First-principles data

Task: estimate the PBEsol result for Ba2Pb2Hf2ZrTiO12 [Fmmm].
Answer: mean bond length at the Ti site for 6-fold coordination 1.991 angstrom

Q: What does PBEsol give for a (110) slab of zincblende cadmium oxide (7.2 Å thick film)?
A: The specific surface energy is 0.81 J/m2.
Experiment gives CdO (Fm-3m) a mean surface energy of 0.5 J/m² (rough surface enthalpy from heat of dissolution of powder, heat of solution calorimetry).

Task: estimate the PBE result for trigonal Si3Ge2Sn [P3m1, No. 156].
Answer: cell length a 4.065 angstrom and unit-cell parameter c 10.02 angstrom

Q: What does PET-OMat-S+D3(BJ) (machine-learned potential) give for an ultrathin sheet of 3R-gallium selenide (3L)?
A: The cleavage energy is 0.32 J/m2.

Q: What does PBE give for a (010) slab of monoclinic TaNbSe3 [P2_1/m, No. 11] (6.9 Å thick film)?
A: The ⟨d_NN⟩ is 2.503 angstrom, the slab thickness d between the centres of the outermost atoms is 6.134 angstrom and the shortest interatomic distance is 2.423 angstrom.

Q: What does EAM (force field) give for orthorhombic Ni2Cu3Ag [Amm2, No. 38]?
A: The bulk modulus B_0 is 113 GPa.

Q: What does PBE give for a (001) slab of orthorhombic Ti3CN2 [Immm, No. 71] (18.2 Å thick film)?
A: The work function Φ is 2.95 eV.

Q: What does HSE06 give for a (100) slab of tetragonal Zn5S4Te [I-4m2, No. 119] (5.9 Å thick film)?
A: The electron affinity (EA) is 3.27 eV.

Q: What does LDA give for a neutral native N interstitial (N_i) in rhombohedral HfTi3N4 [R-3m, No. 166] (supercell of 32 atoms)?
A: The electronic DOS in a window of about ±0.4 eV centered on the Fermi energy is 0.366 states/eV per atom.

Q: What does SCAN give for an ultrathin sheet of SnPb3Te2Se2 (remark: doubtful)?
A: The electron affinity (EA) is 3.29 eV.

Task: estimate the PBEsol result for a (100) slab of orthorhombic In2PAs [Pmn2_1, No. 31] (8.6 Å thick film).
Answer: calculated VBM–CBM gap 0.98 eV

Task: estimate the PET-OMat-S (machine-learned potential) result for a (101) slab of tetragonal RhPb2 [I4/mcm, No. 140] (4.4 Å thick film).
Answer: specific surface energy 0.56 J/m2